Relaxed structures from a DFT study of the etch step *Ga + *NH + HF(g) + HF(g) → *Ga-F + *NH-H + HF(g) (HF splitting its H-F bond over Ga and NH, with a second HF as the proton's relay) on GaN(10-10), with one NH2 on each top Ga and one H on each top N

They can include metastable forms, forms that only their symmetry keeps from distorting, and reference structures, such as a clean host or a free molecule. Many lattices were held, and may come from another functional. Learned potentials proposed many of the starting structures, and made any amorphous part.

A slab (2 F, 48 Ga, 38 H and 60 N atoms), relaxed in r2SCAN+rVV10 with the first 72 atoms held:
148
Lattice="10.8451 0 0 -4.9375 9.0948 0 0 0 27.5" pbc="T T F"
H 2.153 0.94 6
H 4.947 2.454 6.001
H 7.739 3.969 6
H -0.313 5.485 6.001
H 2.476 7.003 6
H 5.271 8.517 6.001
H 4.32 0.944 6.148
H 7.113 2.458 6.148
H -0.94 3.975 6.149
H 1.854 5.49 6.149
H 4.644 7.007 6.148
H -3.407 8.523 6.148
N 1.445 0.383 6.471
N 4.237 1.899 6.471
N 7.03 3.414 6.471
N -1.023 4.93 6.472
N 1.769 6.446 6.472
N 4.561 7.962 6.471
H 8.385 1.216 7.479
H 0.332 2.733 7.479
H 3.125 4.248 7.479
H 5.918 5.764 7.479
H -2.135 7.279 7.479
H 0.656 8.796 7.479
Ga 1.394 0.711 8.309
Ga 4.186 2.227 8.309
Ga 6.979 3.743 8.309
Ga -1.074 5.258 8.309
Ga 1.718 6.775 8.31
Ga 4.51 8.29 8.309
N 8.537 0.934 8.448
N 0.484 2.45 8.448
N 3.276 3.966 8.448
N 6.068 5.481 8.448
N -1.985 6.997 8.448
N 0.807 8.513 8.448
Ga 6.809 0.778 9.312
N 3.084 0.95 9.274
Ga -1.244 2.294 9.312
N 5.876 2.466 9.274
Ga 1.548 3.81 9.312
N 8.668 3.982 9.274
Ga 4.341 5.326 9.312
N 0.615 5.498 9.275
Ga -3.712 6.841 9.312
N 3.407 7.013 9.274
Ga -0.92 8.357 9.312
N 6.199 8.529 9.274
N 7.122 0.198 11.127
Ga 2.79 1.514 11.105
N -0.93 1.714 11.127
Ga 5.582 3.03 11.106
N 1.862 3.23 11.127
Ga 8.374 4.546 11.106
N 4.654 4.745 11.127
Ga 0.321 6.062 11.106
N -3.399 6.261 11.127
Ga 3.113 7.577 11.106
N -0.607 7.777 11.128
Ga 5.905 9.093 11.105
Ga 5.421 0.001 12.048
N 1.697 0.198 12.031
Ga 8.213 1.517 12.047
N 4.489 1.714 12.031
Ga 0.16 3.033 12.048
N 7.282 3.229 12.032
Ga 2.952 4.549 12.048
N -0.771 4.745 12.031
Ga 5.745 6.064 12.048
N 2.021 6.261 12.031
Ga -2.309 7.58 12.048
N 4.813 7.777 12.031
Ga 1.395 0.76 13.867
N 8.518 0.955 13.884
Ga 4.181 2.274 13.867
N 0.463 2.471 13.882
Ga 6.977 3.79 13.864
N 3.252 3.987 13.879
Ga -1.071 5.307 13.866
N 6.047 5.503 13.878
Ga 1.717 6.822 13.867
N -2.004 7.019 13.879
Ga 4.51 8.336 13.869
N 0.785 8.534 13.88
Ga 6.815 0.75 14.801
N 3.09 0.958 14.8
Ga -1.231 2.271 14.808
N 5.888 2.466 14.784
Ga 1.555 3.787 14.814
N -2.162 3.982 14.783
Ga 4.344 5.307 14.802
N 0.629 5.506 14.793
Ga 7.138 6.824 14.804
N 3.414 7.024 14.8
Ga -0.917 8.339 14.807
N -4.635 8.539 14.791
N 7.112 0.196 16.647
Ga 2.767 1.536 16.628
Ga 5.56 3.056 16.596
N 1.836 3.228 16.645
Ga -2.477 4.575 16.596
N 4.635 4.743 16.622
Ga 0.31 6.085 16.613
N 7.442 6.263 16.627
Ga 3.113 7.59 16.631
N -0.609 7.786 16.636
Ga 5.908 9.089 16.625
N 9.914 1.701 16.66
N 1.719 0.166 17.507
Ga 8.206 1.518 17.527
N 4.498 1.708 17.49
N 7.291 3.214 17.474
N -0.764 4.734 17.482
N 2.033 6.237 17.505
N 4.835 7.728 17.485
Ga 0.156 3.018 17.636
Ga 2.965 4.498 17.611
Ga 5.762 6.002 17.602
Ga -2.294 7.53 17.614
Ga 0.467 9.084 17.594
H 4.303 2.106 18.421
H 7.102 3.636 18.399
H -0.955 5.133 18.412
H 1.493 0.426 18.472
H 1.877 6.544 18.468
H 4.817 8.046 18.463
N 3.281 3.822 19.339
N 6.123 5.249 19.287
N -1.885 6.859 19.325
N 8.283 1.017 19.447
N 0.445 2.638 19.441
N 0.824 8.687 19.421
H 7.48 0.373 19.632
H 2.435 3.317 19.63
H 5.39 4.595 19.551
H 9.188 0.552 19.705
H -2.643 6.264 19.658
H 0.433 7.784 19.687
H 0.23 1.7 19.772
F 5.687 8.954 19.809
H 5.283 0.258 20.026
H 8.184 1.833 20.046
H 3.445 4.532 20.048
H -1.819 7.586 20.033
H 0.061 3.314 20.091
H 6.22 5.908 20.061
H 6.184 8.052 20.74
F 6.544 7.354 21.341

A slab (2 F, 48 Ga, 38 H and 60 N atoms), relaxed in r2SCAN+rVV10 with the first 72 atoms held:
148
Lattice="10.8451 0 0 -4.9375 9.0948 0 0 0 27.5" pbc="T T F"
H 2.153 0.94 6
H 4.947 2.454 6.001
H 7.739 3.969 6
H -0.313 5.485 6.001
H 2.476 7.003 6
H 5.271 8.517 6.001
H 4.32 0.944 6.148
H 7.113 2.458 6.148
H -0.94 3.975 6.149
H 1.854 5.49 6.149
H 4.644 7.007 6.148
H -3.407 8.523 6.148
N 1.445 0.383 6.471
N 4.237 1.899 6.471
N 7.03 3.414 6.471
N -1.023 4.93 6.472
N 1.769 6.446 6.472
N 4.561 7.962 6.471
H 8.385 1.216 7.479
H 0.332 2.733 7.479
H 3.125 4.248 7.479
H 5.918 5.764 7.479
H -2.135 7.279 7.479
H 0.656 8.796 7.479
Ga 1.394 0.711 8.309
Ga 4.186 2.227 8.309
Ga 6.979 3.743 8.309
Ga -1.074 5.258 8.309
Ga 1.718 6.775 8.31
Ga 4.51 8.29 8.309
N 8.537 0.934 8.448
N 0.484 2.45 8.448
N 3.276 3.966 8.448
N 6.068 5.481 8.448
N -1.985 6.997 8.448
N 0.807 8.513 8.448
Ga 6.809 0.778 9.312
N 3.084 0.95 9.274
Ga -1.244 2.294 9.312
N 5.876 2.466 9.274
Ga 1.548 3.81 9.312
N 8.668 3.982 9.274
Ga 4.341 5.326 9.312
N 0.615 5.498 9.275
Ga -3.712 6.841 9.312
N 3.407 7.013 9.274
Ga -0.92 8.357 9.312
N 6.199 8.529 9.274
N 7.122 0.198 11.127
Ga 2.79 1.514 11.105
N -0.93 1.714 11.127
Ga 5.582 3.03 11.106
N 1.862 3.23 11.127
Ga 8.374 4.546 11.106
N 4.654 4.745 11.127
Ga 0.321 6.062 11.106
N -3.399 6.261 11.127
Ga 3.113 7.577 11.106
N -0.607 7.777 11.128
Ga 5.905 9.093 11.105
Ga 5.421 0.001 12.048
N 1.697 0.198 12.031
Ga 8.213 1.517 12.047
N 4.489 1.714 12.031
Ga 0.16 3.033 12.048
N 7.282 3.229 12.032
Ga 2.952 4.549 12.048
N -0.771 4.745 12.031
Ga 5.745 6.064 12.048
N 2.021 6.261 12.031
Ga -2.309 7.58 12.048
N 4.813 7.777 12.031
Ga 1.395 0.76 13.866
N 8.516 0.953 13.883
Ga 4.184 2.275 13.868
N 0.463 2.471 13.882
Ga 6.976 3.789 13.864
N 3.25 3.986 13.882
Ga -1.071 5.306 13.866
N 6.044 5.502 13.878
Ga 1.719 6.823 13.866
N -2.003 7.019 13.877
Ga 4.511 8.336 13.871
N 0.788 8.535 13.88
Ga 6.817 0.751 14.807
N 3.092 0.96 14.794
Ga 9.612 2.268 14.806
N 5.89 2.468 14.791
Ga 1.553 3.785 14.817
N 8.681 3.979 14.781
Ga 4.343 5.305 14.804
N 0.632 5.505 14.79
Ga 7.138 6.825 14.799
N 3.414 7.023 14.801
Ga -0.915 8.34 14.804
N -4.634 8.541 14.792
Ga 0.007 0.003 16.627
Ga 2.77 1.526 16.621
Ga 5.566 3.052 16.606
Ga -2.48 4.572 16.593
N 4.633 4.737 16.629
Ga 0.312 6.093 16.606
N 7.438 6.257 16.616
Ga 3.114 7.597 16.63
N -0.606 7.789 16.63
N 7.113 0.201 16.655
N 9.916 1.705 16.653
N 1.835 3.22 16.656
N 1.725 0.161 17.499
N 4.496 1.708 17.489
N 7.298 3.21 17.495
N -0.766 4.747 17.46
N 2.035 6.239 17.505
N 4.836 7.74 17.479
Ga 8.226 1.506 17.551
Ga 0.144 3.029 17.633
Ga 2.959 4.499 17.609
Ga 5.759 6.013 17.584
Ga -2.291 7.522 17.607
Ga 0.466 9.083 17.602
H 4.299 2.092 18.424
H 7.129 3.612 18.427
H -0.953 5.13 18.397
H 1.599 0.413 18.491
H 1.874 6.548 18.466
H 4.806 7.998 18.477
N 3.269 3.837 19.349
N 6.105 5.373 19.323
N -1.903 6.837 19.319
N 0.784 8.708 19.437
N 8.317 0.981 19.459
N 0.009 2.698 19.466
H 5.418 4.675 19.598
H -2.642 6.182 19.581
H 7.453 0.446 19.691
H 9.143 0.4 19.719
H 2.468 3.3 19.677
H 0.406 7.797 19.695
H 0.565 1.96 19.892
H 5.19 0.263 20.015
H 8.402 1.818 20.031
H 0.124 3.535 20.029
H 6.041 6.124 20.008
H -1.953 7.577 20.016
H 3.427 4.554 20.052
F 5.439 8.429 20.094
F 1.574 0.346 20.346
H -4.309 8.944 20.284

A slab (1 F, 48 Ga, 37 H and 60 N atoms), relaxed in r2SCAN+rVV10 with the first 72 atoms held:
146
Lattice="10.8451 0 0 -4.9375 9.0948 0 0 0 27.5" pbc="T T F"
H 2.153 0.94 6
H 4.947 2.454 6.001
H 7.739 3.969 6
H -0.313 5.485 6.001
H 2.476 7.003 6
H 5.271 8.517 6.001
H 4.32 0.944 6.148
H 7.113 2.458 6.148
H -0.94 3.975 6.149
H 1.854 5.49 6.149
H 4.644 7.007 6.148
H -3.407 8.523 6.148
N 1.445 0.383 6.471
N 4.237 1.899 6.471
N 7.03 3.414 6.471
N -1.023 4.93 6.472
N 1.769 6.446 6.472
N 4.561 7.962 6.471
H 8.385 1.216 7.479
H 0.332 2.733 7.479
H 3.125 4.248 7.479
H 5.918 5.764 7.479
H -2.135 7.279 7.479
H 0.656 8.796 7.479
Ga 1.394 0.711 8.309
Ga 4.186 2.227 8.309
Ga 6.979 3.743 8.309
Ga -1.074 5.258 8.309
Ga 1.718 6.775 8.31
Ga 4.51 8.29 8.309
N 8.537 0.934 8.448
N 0.484 2.45 8.448
N 3.276 3.966 8.448
N 6.068 5.481 8.448
N -1.985 6.997 8.448
N 0.807 8.513 8.448
Ga 6.809 0.778 9.312
N 3.084 0.95 9.274
Ga -1.244 2.294 9.312
N 5.876 2.466 9.274
Ga 1.548 3.81 9.312
N 8.668 3.982 9.274
Ga 4.341 5.326 9.312
N 0.615 5.498 9.275
Ga -3.712 6.841 9.312
N 3.407 7.013 9.274
Ga -0.92 8.357 9.312
N 6.199 8.529 9.274
N 7.122 0.198 11.127
Ga 2.79 1.514 11.105
N -0.93 1.714 11.127
Ga 5.582 3.03 11.106
N 1.862 3.23 11.127
Ga 8.374 4.546 11.106
N 4.654 4.745 11.127
Ga 0.321 6.062 11.106
N -3.399 6.261 11.127
Ga 3.113 7.577 11.106
N -0.607 7.777 11.128
Ga 5.905 9.093 11.105
Ga 5.421 0.001 12.048
N 1.697 0.198 12.031
Ga 8.213 1.517 12.047
N 4.489 1.714 12.031
Ga 0.16 3.033 12.048
N 7.282 3.229 12.032
Ga 2.952 4.549 12.048
N -0.771 4.745 12.031
Ga 5.745 6.064 12.048
N 2.021 6.261 12.031
Ga -2.309 7.58 12.048
N 4.813 7.777 12.031
Ga 1.396 0.752 13.871
N 8.506 0.934 13.869
Ga 4.189 2.27 13.865
N 0.466 2.467 13.874
Ga 6.957 3.795 13.85
N 3.267 3.988 13.872
Ga -1.078 5.315 13.855
N 6.055 5.521 13.896
Ga 1.722 6.84 13.857
N -2.008 7.024 13.893
Ga 4.519 8.327 13.873
N 0.763 8.536 13.902
N 8.67 3.974 14.726
Ga 6.812 0.751 14.816
N 3.095 0.95 14.799
Ga 9.592 2.265 14.765
N 5.886 2.471 14.79
Ga 1.559 3.803 14.778
Ga 4.352 5.308 14.816
N 0.633 5.519 14.758
N 3.418 7.022 14.8
N -4.623 8.531 14.818
Ga -3.682 6.82 14.862
Ga -0.936 8.321 14.863
Ga 8.348 4.487 16.542
Ga 10.788 0.043 16.614
Ga 2.81 1.588 16.588
N 9.849 1.716 16.589
Ga 5.571 3.064 16.612
N 1.86 3.264 16.598
N 4.648 4.761 16.644
Ga 0.346 6.072 16.575
Ga 3.118 7.596 16.627
N 7.098 0.182 16.652
N -3.364 6.216 16.691
N -0.658 7.757 16.732
N -0.754 4.691 17.34
N 4.505 1.705 17.486
Ga 0.14 3.012 17.493
N 7.292 3.187 17.488
N 2.037 6.249 17.505
N 4.848 7.744 17.508
N 1.537 0.566 17.607
Ga 8.2 1.481 17.607
Ga 2.961 4.52 17.604
Ga 0.477 9.072 17.628
Ga 5.784 6.018 17.66
Ga -2.068 7.007 17.919
H -3.183 8.866 18.22
H -0.924 4.947 18.338
H 1.262 1.23 18.364
H 4.316 2.078 18.425
H 7.095 3.637 18.4
H 1.836 6.616 18.442
H 4.722 8.108 18.458
F -3.414 7.635 19.119
N 0.381 2.525 19.308
N 3.225 3.836 19.341
N 6.077 5.174 19.309
N 8.609 0.884 19.355
N -1.22 6.255 19.45
N 0.806 8.6 19.433
H 8.071 0.068 19.632
H -0.327 1.852 19.605
H 2.454 3.218 19.597
H 5.303 4.603 19.635
H -0.254 6.529 19.6
H 6.181 0.285 19.918
H 0.336 3.312 19.949
H -0.07 8.439 19.925
H 6.373 5.801 20.047
H 8.447 1.584 20.073
H 3.277 4.544 20.067
H -1.745 6.493 20.283

A slab (1 F, 48 Ga, 37 H and 60 N atoms), relaxed in r2SCAN+rVV10 with the first 72 atoms held:
146
Lattice="10.8451 0 0 -4.9375 9.0948 0 0 0 27.5" pbc="T T F"
H 2.153 0.94 6
H 4.947 2.454 6.001
H 7.739 3.969 6
H -0.313 5.485 6.001
H 2.476 7.003 6
H 5.271 8.517 6.001
H 4.32 0.944 6.148
H 7.113 2.458 6.148
H -0.94 3.975 6.149
H 1.854 5.49 6.149
H 4.644 7.007 6.148
H -3.407 8.523 6.148
N 1.445 0.383 6.471
N 4.237 1.899 6.471
N 7.03 3.414 6.471
N -1.023 4.93 6.472
N 1.769 6.446 6.472
N 4.561 7.962 6.471
H 8.385 1.216 7.479
H 0.332 2.733 7.479
H 3.125 4.248 7.479
H 5.918 5.764 7.479
H -2.135 7.279 7.479
H 0.656 8.796 7.479
Ga 1.394 0.711 8.309
Ga 4.186 2.227 8.309
Ga 6.979 3.743 8.309
Ga -1.074 5.258 8.309
Ga 1.718 6.775 8.31
Ga 4.51 8.29 8.309
N 8.537 0.934 8.448
N 0.484 2.45 8.448
N 3.276 3.966 8.448
N 6.068 5.481 8.448
N -1.985 6.997 8.448
N 0.807 8.513 8.448
Ga 6.809 0.778 9.312
N 3.084 0.95 9.274
Ga -1.244 2.294 9.312
N 5.876 2.466 9.274
Ga 1.548 3.81 9.312
N 8.668 3.982 9.274
Ga 4.341 5.326 9.312
N 0.615 5.498 9.275
Ga -3.712 6.841 9.312
N 3.407 7.013 9.274
Ga -0.92 8.357 9.312
N 6.199 8.529 9.274
N 7.122 0.198 11.127
Ga 2.79 1.514 11.105
N -0.93 1.714 11.127
Ga 5.582 3.03 11.106
N 1.862 3.23 11.127
Ga 8.374 4.546 11.106
N 4.654 4.745 11.127
Ga 0.321 6.062 11.106
N -3.399 6.261 11.127
Ga 3.113 7.577 11.106
N -0.607 7.777 11.128
Ga 5.905 9.093 11.105
Ga 5.421 0.001 12.048
N 1.697 0.198 12.031
Ga 8.213 1.517 12.047
N 4.489 1.714 12.031
Ga 0.16 3.033 12.048
N 7.282 3.229 12.032
Ga 2.952 4.549 12.048
N -0.771 4.745 12.031
Ga 5.745 6.064 12.048
N 2.021 6.261 12.031
Ga -2.309 7.58 12.048
N 4.813 7.777 12.031
Ga 1.401 0.752 13.871
N 8.509 0.958 13.88
Ga 4.184 2.271 13.866
N 0.469 2.468 13.88
Ga 6.977 3.799 13.86
N 3.255 3.987 13.881
Ga -1.07 5.314 13.863
N 6.051 5.514 13.881
Ga 1.715 6.822 13.866
N -1.999 7.026 13.887
Ga 4.503 8.342 13.861
N 0.78 8.53 13.882
Ga 6.8 0.751 14.807
N 3.1 0.948 14.799
Ga -1.237 2.281 14.785
N 5.889 2.475 14.773
Ga 1.561 3.779 14.812
N -2.164 3.993 14.778
Ga 4.346 5.318 14.794
N 0.633 5.496 14.791
Ga -3.696 6.831 14.824
N 3.413 7.03 14.794
Ga -0.905 8.326 14.847
N 6.2 8.536 14.785
Ga 10.824 0.006 16.599
N 7.083 0.212 16.649
Ga 2.806 1.495 16.632
N 9.903 1.712 16.627
Ga 5.567 3.068 16.579
Ga -2.465 4.618 16.589
N 4.641 4.757 16.619
Ga 0.307 6.077 16.611
Ga 3.077 7.617 16.611
N 1.864 3.197 16.651
N -3.39 6.301 16.653
N -0.592 7.771 16.685
N 1.672 0.158 17.475
Ga 8.179 1.547 17.456
N 4.54 1.73 17.488
N 7.292 3.254 17.455
N -0.74 4.696 17.478
N 2.043 6.227 17.473
N 4.81 7.753 17.502
Ga 0.171 2.997 17.589
Ga 2.967 4.507 17.573
Ga 5.771 6.026 17.576
Ga -2.225 7.583 17.779
Ga 0.421 9.054 17.772
H 1.56 0.474 18.437
H 4.314 2.079 18.425
H 7.091 3.634 18.389
H -0.978 5.124 18.396
H 1.905 6.546 18.431
H 4.651 8.031 18.471
F -1.271 8.965 19.101
N 5.99 5.295 19.313
N -2.037 6.463 19.304
N 8.431 1.213 19.413
N 0.205 2.406 19.42
N 3.237 3.978 19.376
N 1.351 8.547 19.421
H -2.818 5.839 19.492
H 7.956 0.309 19.631
H 9.442 1.327 19.634
H 5.21 4.683 19.551
H 1.048 1.927 19.723
H 2.485 3.368 19.68
H 0.89 7.68 19.704
H 7.944 1.932 19.943
H 3.218 4.764 20.022
H 5.866 0.09 20.102
H 0.101 3.194 20.055
H 6.093 5.961 20.072
H -1.86 7.03 20.126
